| crystal | symmetry | system | method | share of the lattice thermal conductivity that is tunnelling between modes at 300 K by the Boltzmann equation in a learned potential [%] | share of the heat-carrying phonons' scattering that is by four-phonon collisions at 300 K by the Boltzmann equation in a learned potential [%] | free path beyond which half of the heat is carried at 300 K by the Boltzmann equation in a learned potential [nm] | lattice thermal conductivity along a at 300 K by the Boltzmann equation in a learned potential [W/(m K)] | lattice thermal conductivity along b at 300 K by the Boltzmann equation in a learned potential [W/(m K)] | lattice thermal conductivity along c at 300 K by the Boltzmann equation in a learned potential [W/(m K)] |
|---|---|---|---|---|---|---|---|---|---|
| BeAl$_2$As$_2$Te | P3m1, no. 156 | temperature: 300 | Boltzmann equation in PET-MAD, on a structure that the potential relaxed and DFT didn't | 0.26 | 11.4 | 177.6 | 51.57 | 51.57 | 39.81 |